Computed values

Calculations on Au₄Cu₂Li₂Zn (C2/m, monoclinic) with r²SCAN yield a mean distance from Zn to its 12 nearest neighbours of 2.743 Å and a mean distance from Li to its 12 nearest neighbours of 2.768 Å.